Computed values

formula, symmetry, system, theory, remark, result
wurtzite aluminum nitride, P63mc, "missing Al atom paired with a B dopant on an Al site, charge -1, spin 1, about C1 symmetry, nucleus: Al with 4 N at 1.87 to 1.93 Å, 3.02 Å from the atom with the most spin", PBEsol on HSE06 geometries, -, ²⁷Al quadrupolar coupling constant 5.42 MHz; Voronoi spin population of the atom 0.002 electrons
α-aluminium oxide, R-3c, "vanadium dopant on an Al site, charge +1, spin 1/2, about C1 symmetry, nucleus: Al with 6 O at 1.85 to 1.96 Å, 3.28 Å from the atom with the most spin", HSE06 hybrid DFT, "the sign means little, as η is near 1", ²⁷Al quadrupolar coupling constant -1.44 MHz; quadrupolar asymmetry parameter η_Q 0.96